Simulation summary

Task: estimate the DFT (PBEsol) result for hexagonal In3NTe3 in P-62m, No. 189.
Answer: density ρ 6.862 g cm⁻³, average nearest-neighbor distance ⟨dNN⟩ 2.485 Å, lattice parameter a 7.232 Å, length of lattice vector c 3.960 Å and average first-shell bond length around the In site 2.115 Å

Q: What does DFT (PBE) give for monoclinic In2AsSb in Cc, No. 9?
A: The density ρ is 5.360 g cm⁻³, the average nearest-neighbor distance ⟨dNN⟩ is 2.733 Å, the lattice parameter a is 9.059 Å, the b-axis lattice constant is 15.67 Å, the length of lattice vector c is 8.709 Å and the interaxial angle β in the conventional cell is 121.3 °.

Q: What does DFT (PBEsol) give for CoGaAl in F-43m?
A: The density ρ is 5.844 g cm⁻³, the average nearest-neighbor distance ⟨dNN⟩ is 2.431 Å, the lattice parameter a is 5.613 Å and the mean bond length between the Co site and its 8 nearest neighbours is 2.431 Å.

Q: What does DFT (PBE) give for V3WSi8 in Immm?
A: The density ρ is 5.945 g cm⁻³, the average nearest-neighbor distance ⟨dNN⟩ is 2.556 Å, the lattice parameter a is 4.477 Å, the b-axis lattice constant is 7.825 Å, the length of lattice vector c is 8.951 Å and the mean bond length between the V site and its 10 nearest neighbours is 2.584 Å.

Q: What does DFT (PBEsol) give for rhombohedral CdHfO3 in R32, No. 155?
A: The density ρ is 8.654 g cm⁻³, the average nearest-neighbor distance ⟨dNN⟩ is 2.103 Å, the lattice parameter a is 5.557 Å, the length of lattice vector c is 14.59 Å and the mean bond length between the Hf site and its 6 nearest neighbours is 2.090 Å.

Task: estimate the DFT (PBE) result for monoclinic ZrV3Si4 in Pm, No. 6.
Answer: density ρ 5.109 g cm⁻³, average nearest-neighbor distance ⟨dNN⟩ 2.475 Å, lattice parameter a 4.950 Å, b-axis lattice constant 3.696 Å, length of lattice vector c 6.334 Å and interaxial angle β in the conventional cell 91.56 °

Task: estimate the DFT (PBE) result for cubic Be5Pd in F-43m, No. 216 (+0.5% biaxial strain in the (110) plane).
Answer: density ρ 4.644 g cm⁻³, average nearest-neighbor distance ⟨dNN⟩ 2.239 Å, minimum first-shell coordination distance d_min of Be 2.111 Å, longest Be–X distance (X = first-shell neighbor) 2.606 Å and lattice strain Δd/d0 of the (110) planes -0.183 %
In experiments on unstrained Be5Pd (phase not stated), the density is 4.67 g/cm³ (X-ray density).

Q: What does DFT (PBE) give for tetragonal InGaAl2N4 in P-4m2, No. 115?
A: The density ρ is 5.040 g cm⁻³, the average nearest-neighbor distance ⟨dNN⟩ is 1.956 Å, the lattice parameter a is 3.244 Å, the length of lattice vector c is 9.223 Å and the mean bond length between the N site and its 4 nearest neighbours is 1.994 Å.

Q: What does DFT (PBEsol) give for monoclinic Rb4Sb3Br3 in Cm, No. 8?
A: The density ρ is 3.947 g cm⁻³, the average nearest-neighbor distance ⟨dNN⟩ is 3.144 Å, the lattice parameter a is 9.638 Å, the b-axis lattice constant is 8.661 Å, the length of lattice vector c is 10.40 Å and the interaxial angle β in the conventional cell is 113.5 °.

Task: estimate the DFT (PBE) result for InAlAsSb in R3m.
Answer: density ρ 4.708 g cm⁻³, average nearest-neighbor distance ⟨dNN⟩ 2.585 Å, lattice parameter a 4.395 Å, length of lattice vector c 21.41 Å and mean bond length between the Al site and its 4 nearest neighbours 2.639 Å

Q: What does DFT (PBEsol) give for half-Heusler LuNiBi (-1% biaxial strain in the (001) plane)?
A: The density ρ is 11.91 g cm⁻³, the average nearest-neighbor distance ⟨dNN⟩ is 2.717 Å, the minimum first-shell coordination distance d_min of Lu is 2.717 Å, the longest Lu–X distance (X = first-shell neighbor) is 2.717 Å and the lattice strain Δd/d0 of the (001) planes is 0.541 %.

Q: What does PBE+D3(BJ) give for hexagonal MoNbS4 in P-6m2, No. 187?
A: The density ρ is 4.897 g cm⁻³, the average nearest-neighbor distance ⟨dNN⟩ is 2.432 Å, the lattice parameter a is 3.224 Å, the length of lattice vector c is 11.95 Å and the mean bond length between the Nb site and its 6 nearest neighbours is 2.448 Å.

Q: What does DFT (PBEsol) give for tetragonal Cd3Hg2S5 in I-4m2, No. 119?
A: The density ρ is 5.946 g cm⁻³, the average nearest-neighbor distance ⟨dNN⟩ is 2.533 Å, the lattice parameter a is 4.145 Å, the length of lattice vector c is 29.21 Å and the mean bond length between the S site and its 4 nearest neighbours is 2.536 Å.

Task: estimate the DFT (PBE) result for cubic Ag3CdNiSe4 in P-43m, No. 215 (spins alternating (111) planes).
Answer: density ρ 5.907 g cm⁻³ and average nearest-neighbor distance ⟨dNN⟩ 2.567 Å

Task: estimate the DFT (PBE) result for hexagonal Bi in P63/mmc, No. 194.
Answer: density ρ 10.95 g cm⁻³, average nearest-neighbor distance ⟨dNN⟩ 3.486 Å, lattice parameter a 3.486 Å, length of lattice vector c 6.025 Å and shortest interatomic distance involving Bi 3.486 Å
As measured, Bi (A7, R-3m) has a density of 9.8 g/cm³ (293 K).

Q: What does DFT (r2SCAN) give for orthorhombic GaBAsSb in Pmm2, No. 25?
A: The density ρ is 5.598 g cm⁻³, the average nearest-neighbor distance ⟨dNN⟩ is 2.294 Å, the lattice parameter a is 3.811 Å, the b-axis lattice constant is 3.854 Å, the length of lattice vector c is 5.599 Å and the mean bond length between the Ga site and its 4 nearest neighbours is 2.491 Å.

Task: estimate the DFT (PBE) result for monoclinic Ga2GeSiO7 in Cm, No. 8.
Answer: density ρ 4.627 g cm⁻³, average nearest-neighbor distance ⟨dNN⟩ 1.729 Å, lattice parameter a 6.587 Å, b-axis lattice constant 8.128 Å, length of lattice vector c 4.994 Å and interaxial angle β in the conventional cell 109.0 °

Task: estimate the DFT (PBE) result for CuPt-ordered Ga2AsSb in R3m.
Answer: density ρ 5.191 g cm⁻³, average nearest-neighbor distance ⟨dNN⟩ 2.543 Å, lattice parameter a 4.236 Å, length of lattice vector c 20.76 Å and mean bond length between the Ga site and its 4 nearest neighbours 2.596 Å

Task: estimate the rev-vdW-DF2 result for orthorhombic MgPbO2 in Amm2, No. 38.
Answer: density ρ 7.591 g cm⁻³, average nearest-neighbor distance ⟨dNN⟩ 2.157 Å, lattice parameter a 3.095 Å, b-axis lattice constant 3.084 Å, length of lattice vector c 12.08 Å and mean bond length between the Pb site and its 5 nearest neighbours 2.537 Å

Q: What does DFT (PBE) give for orthorhombic HfTiGe2 in Pmn21, No. 31?
A: The density ρ is 8.866 g cm⁻³, the average nearest-neighbor distance ⟨dNN⟩ is 2.644 Å, the lattice parameter a is 3.861 Å, the b-axis lattice constant is 6.847 Å, the length of lattice vector c is 5.265 Å and the mean bond length between the Ge site and its 9 nearest neighbours is 2.735 Å.

Q: What does DFT (PBEsol) give for fcc Cu?
A: The density ρ is 9.222 g cm⁻³, the average nearest-neighbor distance ⟨dNN⟩ is 2.529 Å, the lattice parameter a is 3.577 Å and the mean bond length between the Cu site and its 12 nearest neighbours is 2.529 Å.
Experimentally, Cu (Fm-3m) has a density of 8.96 g/cm³ (fc cubic, 293 K) and a = 3.61 Å (cubic).

Q: What does DFT (PBE) give for tetragonal YB5C in P4mm, No. 99?
A: The density ρ is 3.855 g cm⁻³, the average nearest-neighbor distance ⟨dNN⟩ is 1.766 Å, the lattice parameter a is 4.148 Å, the length of lattice vector c is 3.879 Å and the mean bond length between the Y site and its 24 nearest neighbours is 2.993 Å.

Q: What does PBE+D3(BJ) give for monoclinic AuTlCl4 in C2/m, No. 12?
A: The density ρ is 5.646 g cm⁻³, the average nearest-neighbor distance ⟨dNN⟩ is 2.646 Å, the lattice parameter a is 11.66 Å, the b-axis lattice constant is 3.917 Å, the length of lattice vector c is 7.069 Å and the interaxial angle β in the conventional cell is 98.31 °.

Task: estimate the DFT (PBEsol) result for CdMgSeTe in P4/mmm.
Answer: density ρ 5.937 g cm⁻³, average nearest-neighbor distance ⟨dNN⟩ 2.869 Å, lattice parameter a 4.057 Å, length of lattice vector c 5.834 Å and mean bond length between the Cd site and its 6 nearest neighbours 2.885 Å